Calculated properties

1. rhombohedral BiFeO3 (space group R3c): r2SCAN+U magnetic moment per atom 0.00 μ_B/atom; vs experiment: BiFeO3 (perovskite): saturation moment per atom 0.01 μB (in a saturating field, 5 K, weak ferromagnetism of canted antiferromagnet, epitaxial film, SQUID magnetometry)
2. ScVWO7 (space group R-3m): r2SCAN+rVV10 volume 14.4 Å³/atom
3. orthorhombic Cs2CoBr4 (space group Pnma): r2SCAN+rVV10 volume 36.5 Å³/atom
4. trigonal MnGaPo2(0001) surface (space group P-3m1), nonmagnetic calculation: r²SCAN surface energy σ 0.04 J m-2
5. trigonal MgInN (space group P-3m1): r²SCAN density ρ 5.29 g/cm3, ΔE vs. competing phases 136 meV per atom, energy of cohesion 3.36 eV atom⁻¹, D(E_F) 0.07 per eV per atom
6. Y2Zr2O4NI3 (space group P21/m): r2SCAN+rVV10 computed smallest valence-to-conduction band separation at the same k-point 2.71 eV
7. monoclinic Y4Ge (space group P2_1/c): r²SCAN density ρ 4.78 g/cm3, ΔE vs. competing phases 45 meV per atom, energy of cohesion 4.52 eV atom⁻¹, D(E_F) 0.59 per eV per atom
8. BaTiIrO6 (space group P312): r²SCAN volume 14.9 Å³/atom
9. hexagonal TaMnFe3Ge(21-30) surface (space group P6_3mc): r2SCAN+rVV10 work function φ 4.25 eV
10. tetragonal InAlSb2 (space group P-4m2): r2SCAN+rVV10 density ρ 5.04 g/cm3, ΔE vs. competing phases 8 meV per atom, energy of cohesion 3.21 eV atom⁻¹
11. tetragonal Cu6PdAl7Se14 (space group P-4m2): PBEsol volume 21.4 Å³/atom
12. Y2Zn2Se5 (space group P-4m2): r2SCAN+rVV10 computed smallest valence-to-conduction band separation at the same k-point 0.94 eV
13. rhombohedral AlB (space group R-3m): r²SCAN formation enthalpy 0.01 eV atom⁻¹
14. hexagonal PaMo3O10 (space group P6mm): r2SCAN+U volume 13.3 Å³/atom
15. BaMo2O6 (space group Pnma): r²SCAN formation enthalpy -2.48 eV atom⁻¹
16. monoclinic WMo3O8 (space group C2/m): r2SCAN+U formation enthalpy -2.08 eV atom⁻¹
17. orthorhombic BaY2TiO6 (space group Pnma): r²SCAN formation enthalpy -3.59 eV atom⁻¹
18. monoclinic Gd4PdO7 (space group C2/m): r²SCAN density ρ 8.53 g/cm3, ΔE vs. competing phases 49 meV per atom, energy of cohesion 6.50 eV atom⁻¹
19. TiNi (space group R3m): r²SCAN magnetic moment per atom 0.00 μ_B/atom
20. rhombohedral Ca4VO5 (space group R-3m): r²SCAN formation enthalpy -3.00 eV atom⁻¹
21. monoclinic RbCaVO4 (space group P2_1/m): DD-r2SCANH with spin-orbit coupling computed band gap 7.79 eV
22. hexagonal FePd3Sb2 (space group P-6m2): r²SCAN density ρ 10.07 g/cm3, ΔE vs. competing phases 194 meV per atom, energy of cohesion 3.85 eV atom⁻¹, D(E_F) 0.44 per eV per atom
23. cubic Pd7Pt6Cu19 (space group Fm-3m): r²SCAN bulk elastic modulus 187 GPa
24. tetragonal MnPd4 (space group I4/m): r²SCAN G 54 GPa, modulus of elasticity in tension 146 GPa